DFT results

Within DFT (r2SCAN), P on Ge's site next to interstitial O in zinc-blende SiGe (space group F-43m) (an ordered alloy, charge +1) (remark: such values missed their lab check; one k-point can split like atoms by about 0.3 eV) is found to have an initial-state Ge 2p BE shift vs. pristine bulk (one atom, 5.2 Å from defect center) of 0.22 eV.
Within DFT (r2SCAN), Al on a lattice site in diamond-cubic germanium (experimental lattice constants, q = -1) (remark: such values missed their lab check; one k-point can split like atoms by about 0.3 eV) is found to have a Ge 2p ΔBE (initial state, defective minus perfect crystal, 4-atom average at 2.4 Å from the defect center) of -0.69 eV and a Ge 2p ΔBE (initial state, defective minus perfect crystal, 11-atom average at 4.0 Å from the defect center) of -0.24 eV.